Simulation summary

L21 AlAu2Cu, (110) face
functional: the study of adsorption in HSE06+D4 (starting from r2SCAN's structures)
adsorption energy E_ads of COOH calculated using HSE06 with the D4 dispersion correction: -0.98 eV
adsorption energy E_ads of HCOO calculated using HSE06 with the D4 dispersion correction: -1.95 eV
HSE06+D4 adsorption energy difference (COOH minus HCOO): 0.98 eV